r²SCAN+rVV10 and r²SCAN run on YInSe3 in No. 160 finished: maximum longitudinal piezoelectric stress coefficient = 0.80 C m⁻², maximum longitudinal piezoelectric coefficient d33* = 17.8 pC/N, maximum shear piezoelectric response d_shear = 17.0 pC/N, hydrostatic d coefficient magnitude = 13.8 pC/N, maximum longitudinal piezoelectric voltage coefficient g33* = 201 mV m/N, maximum k_t² = 14.8 %
r²SCAN and HSE06 run on Y3MnAlS7 in No. 173 finished: maximum longitudinal piezoelectric stress coefficient = 1.14 C m⁻², maximum longitudinal piezoelectric coefficient d33* = 13.5 pC/N, maximum shear piezoelectric response d_shear = 12.6 pC/N, hydrostatic d coefficient magnitude = 7.7 pC/N, maximum longitudinal piezoelectric voltage coefficient g33* = 83.8 mV m/N, maximum k_t² = 8.0 %